Computed values

AlBNP [R3m, no. 160], Cd<sub>Al</sub> center, site fraction 1/13 by HSE06+D3(BJ) (remark: doubtful: it includes the strain energy of another functional's geometry) → substitution energy 3.72 eV
TiCoAs [Pnma], Zr substituting for Ti, 1 in 8 by SevenNet-0 (machine-learned potential) → substitution energy -0.14 eV
La<sub>2</sub>RuAgC [P4/mmm, no. 123], Cd<sub>Ag</sub> center, site fraction 1/6 by HSE06 hybrid DFT → substitution energy -0.14 eV
B1 MgSe, Cl<sub>Se</sub> center, site fraction 1/27 by PET-OMat-S (machine-learned potential) → substitution energy -0.27 eV
YCuSi [P4/nmm], In substituting for Si, 1 in 8 by PET-MAD-S 1.6 (machine-learned potential) → substitution energy 0.90 eV
Ba<sub>2</sub>Mg<sub>4</sub>GaSn<sub>3</sub> [C222, no. 21], Zn<sub>Mg</sub> center (site 2 of 3), site fraction 1/12 by PET-OMAD-S (machine-learned potential) → substitution energy 0.47 eV
SnGe<sub>5</sub>Te<sub>6</sub> [Cm, no. 8], In<sub>Ge</sub> center (site 4 of 5), site fraction 1/15 by AM05 (remark: doubtful: it includes the strain energy of another functional's geometry) → substitution energy -0.14 eV
Cd<sub>2</sub>Zn<sub>2</sub>S<sub>3</sub>Se [R3m, no. 160], Sb<sub>Cd</sub> center (site 1 of 2), site fraction 1/8 by HSE06 hybrid DFT (remark: doubtful: it includes the strain energy of another functional's geometry) → substitution energy 3.53 eV
YCuO<sub>3</sub> [Pnma, no. 62], Hf<sub>Y</sub> center, site fraction 1/8 by PET-OMat-S+D3(BJ) (machine-learned potential) → substitution energy -1.17 eV
Cu2HgGeS2Se2 [C2], Bi substituting for Se, 1 in 8 by MACE-MPA-0 (machine-learned potential) → substitution energy 1.21 eV
Ti<sub>3</sub>GeN<sub>2</sub> [P6<sub>3</sub>/mmc, no. 194], C<sub>N</sub> center, site fraction 1/16 by PET-OMAD-S (machine-learned potential) → substitution energy 1.75 eV
La<sub>3</sub>Pd<sub>2</sub>Sn<sub>4</sub> [C2/m, no. 12], Sr<sub>La</sub> center (8-fold site), site fraction 1/12 by HSE06 hybrid DFT → substitution energy 0.66 eV